DFT results

Crystal	Symmetry	Case	Functional	Remark	Result
C6 F4 I2	P2₁/c	(001) biaxial strain, ε = -1%	LDA	-	calculated minimum direct band gap 3.069 eV
scheelite SrWO₄	I4₁/a	under uniaxial strain of -1.5% in the [110] direction	AK13	doubtful	direction-averaged hole mass m_h (harmonic mean) 3.151 m0
MnAl6	Cmcm	-0.8% uniaxial strain along [010]	HSE06	-	density of states within about 0.4 eV of the Fermi energy 0.211 states/eV per atom; strain energy per atom 0.594 meV per atom; tension-positive uniaxial stress -1.570 GPa
C1 Ta6	P3̄1m	-	PBEsol	-	lowest zone-center optical phonon frequency (negative if imaginary) 34.66 cm-1
Al3 Ti4	P6/mmm	+2% strain along the [112̄0] axis, no transverse cell relaxation	SevenNet-0 (machine-learned potential)	-	strain energy per atom 2.982 meV per atom; tension-positive uniaxial stress 2.819 GPa
Al1 Mn1 Pt1 Ti1	F4̄3m	-	WC	doubtful: it includes the strain energy of another functional's geometry	heat of formation -0.71 eV per atom
CsRbHg4As2	Pmm2	-	SG4	-	lowest zone-center optical phonon frequency (negative if imaginary) 22.60 cm-1
C1 Mo2 P2 Sr2	C2/m	-	optB88-vdW	doubtful: it includes the strain energy of another functional's geometry	heat of formation -0.71 eV per atom